According to PBE, the orthorhombic V2WGe6 (001) surface in C222, No. 21 (19.9 Å film) has a calculated band gap Eg of 0.00 eV.
According to LDA, Te replacing Cl (TeCl) in cubic Cs2ReCl6 (cesium hexachlororhenate) in Fm-3m, No. 225 (1 in 24) has a net spin magnetic moment per cell of 10.94 Bohr magnetons and a largest single-site spin moment (m_max) of 2.147 Bohr magnetons.
According to rev-vdW-DF2, GeBiSbTe4 in P21/m has a cell volume per atom of 31.9 Å³ per atom.
According to PBEsol, Ti replacing Mo (TiMo) in trigonal ordered W0.5Mo0.5N in P3m1, No. 156 (1 in 9) has a cell parameter a of 2.932 Å, a cell length c of 6.233 Å, an average distance from the dopant site to its 4 nearest neighbors of 1.994 Å and an atomic volume change ΔΩ/Ω0 of 0.343 %.
At the PBE level, the (0001) surface of α-quartz SiO2 in P3221 (14.7 Å film) (remark: doubtful) shows an avg. NN distance rNN of 1.619 Å.
According to PBEsol, a neutral Ti vacancy (site 2 of 2) in MgCdTi2O6 in R3 (40-atom cell) has a mean outward displacement of first-shell atoms from the defect site of 0.259 Å and a largest displacement of a host atom of 0.401 Å.
At the PBE level, AuCu5 in P2/m shows a cell parameter a of 4.535 Å, a cell length b of 2.711 Å, a cell length c of 6.405 Å, a theoretical density of 10.86 g/cc, an avg. NN distance rNN of 2.569 Å and an interaxial angle β in the conventional cell of 91.11 deg.
At the BLYP level, tetragonal ordered SrHf0.5Zr0.5S3 in I4/m, No. 87 shows a CBM effective mass of 0.36 m₀.
According to MACE-MPA-0+D3(BJ) (machine-learned potential), tetragonal MgGeP2 (magnesium germanium phosphide) in I-42d, No. 122 has a cell volume per atom of 21.6 Å³ per atom.
According to r2SCAN, a neutral Lu-site vacancy (VLu) in fluorite-type lutetium dihydride in Fm-3m, No. 225 (24-atom cell, H-rich) has a formation energy E_f of 1.10 eV.
According to MACE-MPA-0 (machine-learned potential), neutral interstitial S (S_i) in tetragonal Li2S (lithium sulfide) in I4/mmm, No. 139 (under -1% of biaxial strain in the (001) plane, 48-atom cell, S-rich) has a formation energy E_f of 1.73 eV.
At the PBEsol level, tetragonal YMnSi in P4/nmm, No. 129 shows a density of states within about 0.2 eV of the Fermi energy of 0.797 states/eV per atom, a spin polarisation of the electronic states near the Fermi level of -38.64 % and a largest single-site spin moment (m_max) of 1.877 Bohr magnetons.